Simulation summary

Calculations on the orthorhombic IrHf2Si2 (100) surface in Immm (7.5 Å thick film) with TM (remark: doubtful: it includes the strain energy of another functional's geometry) yield a γ_surf of 2.93 J m⁻².
Calculations on substitutional Zr on the Ti site (14-fold site) in orthorhombic Ti4GeN2 in Cmcm (site fraction 1/24) with DFT-PBEsol yield a ΔE_sub of 0.36 eV.